Simulation summary

Crystal & Space group & Case & Theory & Result \\
\hline
NbOBrI$_2$ & C2/m & biaxially strained by +0.5% in the (010) plane & MACE-MPA-0+D3(BJ) (machine-learned potential) & energy relative to the unstrained cell 0.148 meV/atom; mean in-plane stress, positive in tension 0.150 GPa \\
C$_4$H$_3$IN$_2$ & Pnma & - & PET-MAD-S 1.6+D3(BJ) (machine-learned potential) & shear modulus (Hill average) 5.99 GPa; Young's modulus (Hill average) 15.32 GPa; Poisson's ratio (Hill average) 0.279 \\
Li$_3$NbS$_3$Se & R3m & - & PET-OMat-S (machine-learned potential) & volume 29.0 Å³ per atom \\
Ga$_2$Al$_5$P$_4$As$_3$ & R3m & +1.5% (10$\bar{1}$0) biaxial strain, out-of-plane dimension fixed & DFT (PBEsol) & hole mass (harmonic mean over directions) 0.221 m_e; energy relative to the unstrained cell 5.478 meV/atom; mean in-plane stress, positive in tension 2.720 GPa \\
Sc$_2$CoGa & P4/mmm & - & DFT (r2SCAN) & bulk modulus 91 GPa \\
Pb3CdTe4 & R-3m & +1.2% biaxial strain in the (0001) plane & DFT (PBEsol) & volume 32.0 Å³ per atom \\
L12 PdCu3 & Pm-3m & +2% uniaxial strain along [001], other dimensions held & vdW-DF & density of states within about 0.2 eV of the Fermi level 0.353 states/eV per atom; mean Fermi velocity 7.503 10⁵ m/s \\
Li$_2$TlAsS$_4$ & I$\bar{4}$2m & +1.5% (100) biaxial strain, out-of-plane dimension fixed & DFT (r2SCAN) & onset of strong absorption (10 per μm) 3.194 eV; reflectance at 589 nm 20.93 %; refractive index at 589 nm 2.686; extinction coefficient at 589 nm 0.056; refractive index at 193 nm 2.168; extinction coefficient at 193 nm 1.887 \\